DFT results

r²SCAN gives a neutral O vacancy defect in fergusonite LuNbO4 in No. 15 a change of the net moment by a vacancy of 0.00 μB.
r2SCAN+U gives a neutral O vacancy in Zn2Mn6Sb16O33 in P1 a change of the net moment by a vacancy of 0.00 μB.
r²SCAN predicts that a neutral La vacancy defect in Au8Ga3La3 in No. 12 has a change of the net moment by a vacancy of 0.00 μB.
r²SCAN gives a neutral O vacancy in K3NdV2O8 in P21/m (remark: 4f moments left out) a change of the net moment by a vacancy of 0.00 μB.
r2SCAN+rVV10 predicts that a neutral Te vacancy in K12Hg2AsTe5 in R-3m has a change of the net moment by a vacancy of 0.00 μB.
r²SCAN predicts that a neutral O vacancy in BaZn2(AsO4)2 in P21/c has a change of the net moment by a vacancy of 0.00 μB.
r²SCAN predicts that a neutral Ag vacancy in Na2Tl5Ag3Mg2Hg2S14 in P21 has a change of the net moment by a vacancy of 0.00 μB.
r²SCAN predicts that a neutral Ta vacancy defect in tetragonal Si3Ta5 has a change of the net moment by a vacancy of 0.00 μB.
r²SCAN gives a neutral O vacancy defect in Al4As2O11 in No. 2 a change of the net moment by a vacancy of 0.00 μB.
r²SCAN predicts that a neutral Se vacancy in Ba4Bi2Se in I-42d has a change of the net moment by a vacancy of 0.00 μB.
r²SCAN predicts that a neutral O vacancy defect in As8GaO32Sc7 in No. 115 has a change of the net moment by a vacancy of 0.00 μB.
r2SCAN+rVV10 gives a neutral In vacancy in BiInTe2 in R-3m a change of the net moment by a vacancy of 0.00 μB.
r²SCAN predicts that a neutral Mn vacancy defect in Bi2LaMn in No. 129 has a change of the net moment by a vacancy of 3.37 μB.
r²SCAN predicts that a neutral N vacancy in orthorhombic BeSiN2 in Pna21 has a change of the net moment by a vacancy of 1 μB.
r²SCAN gives a neutral S vacancy defect in CdS4Y2 thiospinel a change of the net moment by a vacancy of 0.00 μB.
r²SCAN gives a neutral C vacancy defect in AlC2Nb3 in No. 194 a change of the net moment by a vacancy of 0.00 μB.
r²SCAN gives a neutral Zn vacancy defect in P2SnZn in No. 26 a change of the net moment by a vacancy of 0.00 μB.
r2SCAN+rVV10 gives a neutral Te vacancy defect in AgLiTe4Y2 in No. 4 a change of the net moment by a vacancy of 0.00 μB.
r²SCAN predicts that a neutral O vacancy defect in GaLaO6SrTi in No. 146 has a change of the net moment by a vacancy of 0.00 μB.
r²SCAN gives a neutral Ce vacancy defect in CeO8Th3 in No. 221 a change of the net moment by a vacancy of 2 μB.
r²SCAN gives a neutral Co vacancy defect in CoMn3Si4 in No. 146 a change of the net moment by a vacancy of -1.49 μB.
r²SCAN gives a neutral N vacancy defect in B4N4O2Ti in No. 143 a change of the net moment by a vacancy of 0.00 μB.
r²SCAN predicts that a neutral Ni vacancy defect in NiPt3W2 in No. 28 has a change of the net moment by a vacancy of 0.00 μB.
r²SCAN gives a neutral vanadium vacancy defect in SV in No. 194 a change of the net moment by a vacancy of 1.55 μB.
r²SCAN gives a neutral O vacancy in KBa3Sr2Mn6O18 in P63/mcm a change of the net moment by a vacancy of 0.00 μB.
r²SCAN gives a neutral Cd vacancy defect in ordered Mg0.5Cd0.5Te in No. 115 a change of the net moment by a vacancy of 0.00 μB.
r2SCAN+rVV10 predicts that a neutral Te vacancy defect in AcAgBaTe3 in No. 62 has a change of the net moment by a vacancy of 0.00 μB.
r²SCAN gives a neutral N vacancy defect in N12Nb7Ti in No. 25 a change of the net moment by a vacancy of 0.00 μB.
r²SCAN predicts that a neutral Sc vacancy defect in Co4Ga2GeSc9 in No. 123 has a change of the net moment by a vacancy of -2.99 μB.
r²SCAN predicts that a neutral Al vacancy defect in Al4N3Sc6 in No. 12 has a change of the net moment by a vacancy of 0.00 μB.
r²SCAN gives a neutral Ta vacancy defect in ordered LiTa0.5Nb0.5O3 in No. 146 a change of the net moment by a vacancy of 1 μB.
r2SCAN+rVV10 predicts that a neutral N vacancy defect in HfN6Sc6Zr2 in No. 162 has a change of the net moment by a vacancy of 1.27 μB.